We ran DFT-HSE06 on BaIrPtO6 (P312) (+1% biaxial strain in the (0001) plane) and found that its strain normal to the (0001) plane is -1.147 %. We ran WC on B₅N₄As (Imm2) (remark: doubtful: it includes the strain energy of another functional's geometry) and found that its formation energy is -0.8 eV/atom. When RbSmO2 (R-3m) (-1.5% uniaxial strain along [0001]) is calculated with DFT-r2SCAN, the density of states within about 0.2 eV of the Fermi level is 1.319 states/eV per atom, the mean Fermi velocity is 0.248 10⁵ m/s, the spin polarisation near the Fermi level is 100 % and the largest spin moment on one atom is 4.882 μB. We ran DFT-r2SCAN on NaFeBi₂O₆ (R3) and found that its largest spin moment on one atom is 4.070 μB. We ran DFT-PBEsol on La6FeCoSn2 (I4mm) (-3% uniaxial strain along [100]) and found that its lattice constant c is 10.51 Å, its density is 7.150 g/cm³, its mean distance to the nearest neighbour is 2.761 Å, its shortest distance from Co to its first shell of neighbours is 2.581 Å, its longest distance from Co to its first shell of neighbours is 2.635 Å and its mean transverse strain is 0.839 %. When CaInAlSe₄ (I4̄) (ε_biax = +2% in the (100) plane) is calculated with DFT-r2SCAN, the mean electron effective mass is 0.33 m_e. When Ga₄Ge₄Te₃S (Pm) is calculated with rev-vdW-DF2, the calculated smallest direct gap is 0.369 eV. We ran WC on La₂Ni₄CoSi₃ (P4̄m2) and found that its density of states within about 0.2 eV of the Fermi level is 0.896 states/eV per atom, its spin polarisation near the Fermi level is -22.27 % and its largest spin moment on one atom is 1.666 μB. We ran MS-PBEl on β-BiFeO₃ (Pnma) (under 6 GPa) (remark: not the ground state; doubtful: the run may have ended in a false, metastable or unconverged electronic or spin state) and found that its density of states within about 0.4 eV of the Fermi level is 0.319 states/eV per atom, its spin polarisation near the Fermi level is 1.69 % and its largest spin moment on one atom is 2.823 μB. Measurements on BiFeO3 (R3c) at ambient pressure find an ordered moment of 3.8 μB (for Fe, approximate). When Sr₈AuN₄ (R3̄m) is calculated with DFT (LDA), the density of states within about 0.4 eV of the Fermi level is 0.266 states/eV per atom. We ran DFT-PBEsol on RhNiSi₃Ge (Pm) and found that its formation energy is -0.4 eV/atom. We ran vdW-DF-cx on anatase TiO2 (I41/amd) and found that its mean electron effective mass is 0.55 m_e. As measured, it has an electron mass of 1 m_e (anatase, smallest effective mass, slightly oxygen-deficient). When Hf₄Nb₄Mo (I4/mmm) (under uniaxial strain of +2.4% in the [100] direction, other dimensions fixed) is calculated with DFT-PBEsol, the density of states within about 0.2 eV of the Fermi level is 1.475 states/eV per atom, the energy relative to the unstrained cell is 6.788 meV/atom and the uniaxial stress, positive in tension is 4.890 GPa. When CdSnZn₂Te₄ (I4̄) is calculated with DFT (LDA), the calculated band gap is 0.3 eV. We ran DFT-r2SCAN on BaCaMg₄Bi₄ (Cmme) (with the lattice vectors of BaCaMg₄Sb₄) and found that its calculated smallest direct gap is 0.417 eV. We ran DFT-r2SCAN on CaMg₂La (Fm3̄m) and found that its formation energy is -0.1 eV/atom.